At the optB86b-vdW level, an AbA BaB AbA stacked MoS2/MoS2/WS2 heterostructure with WS2 on top (stacking listed bottom to top, anions in uppercase, layers strained to a common in-plane lattice constant) (remark: not checked against measurements; this method probably binds layers somewhat too strongly) shows a binding energy per pair of adjacent layers of 25.32 meV/Å^2. At the DFT (LDA) level, a PtSSe (Se-Pt-S from the bottom) on PtSe2 bilayer sliding from AbC AcB to AbC BaC stacking (stacking listed bottom to top, anions in uppercase, layers strained to a common in-plane lattice constant) (remark: not checked against measurements; the LDA lacks long-range dispersion) shows an areal interlayer binding energy of the AbC BaC stacked bilayer of 16.04 meV/Å^2. According to rev-vdW-DF2, a 6-layer stack of MoS2 in AbA CaC AbA CaC AbA BcB stacking (atomic planes listed from the bottom, A/B/C for anions and a/b/c for cations) (remark: not checked against measurements; this method probably binds layers somewhat too strongly) has a binding energy per pair of adjacent layers of 22.66 meV/Å^2. At the rev-vdW-DF2 level, a 6-layer stack of BN in Ab Ca Ab Bc Ab Bc stacking (atomic planes listed from the bottom, A/B/C for anions and a/b/c for cations) (remark: not checked against measurements; this method probably binds layers somewhat too strongly) shows a binding energy per pair of adjacent layers of 21.43 meV/Å^2. At the rev-vdW-DF2 level, a bilayer of GaSe-type GaInS2 (S-In-Ga-S from the bottom) on GaSe sliding from AbbA BaaB to AbbA CbbC stacking (stacking listed bottom to top, anions in uppercase, layers strained to a common in-plane lattice constant) (remark: not checked against measurements; sensitive to the choice of valence shells) shows an interlayer binding energy (in AbbA CbbC stacking) of 15.88 meV/Å², a sliding barrier out of AbbA CbbC stacking of 14.82 meV per unit cell, a sliding barrier per area (out of AbbA CbbC stacking) of 1.212 meV/Å², a sliding barrier height leaving AbbA BaaB stacking of 13.76 meV per unit cell and a peak interlayer shear stress (out of AbbA CbbC stacking) of 289 MPa. At the optB86b-vdW level, the PtSSe/HfS2 heterobilayer (PtSSe on top, ordered Se-Pt-S from the bottom) under interlayer sliding from AbC AbC to AbC BcA stacking (stacking listed bottom to top, anions in uppercase, layers strained to a common in-plane lattice constant) (remark: not checked against measurements; sensitive to the choice of valence shells) shows an interlayer binding energy in AbC AbC stacking of 22.04 meV/Å^2, a sliding activation energy out of AbC AbC stacking of 24.81 meV per unit cell, a ΔEb/A for sliding out of AbC AbC stacking of 2.188 meV/Å^2, a sliding barrier out of AbC BcA stacking of 7.79 meV per unit cell and a maximum lateral shear stress between the layers, starting from AbC AbC stacking of 472 MPa. According to optB86b-vdW, 4-layer GaS with AbbA BccB CbbC AccA stacking (atomic planes listed from the bottom, A/B/C for anions and a/b/c for cations) (remark: not checked against measurements; this method probably binds layers somewhat too strongly) has a binding energy per pair of adjacent layers of 19.22 meV/Å^2. At the r²SCAN+rVV10 level, a 4-layer stack of GaSe in AbbA CaaC AbbA BccB stacking (sites lettered from the bottom, anions in capitals) (remark: not checked against measurements) shows a binding energy per pair of adjacent layers of 15.01 meV/Å^2, a ΔV (top vacuum − bottom vacuum) of -17.5 mV and an out-of-plane 2D polarization (positive upward) of -0.155 pC/m.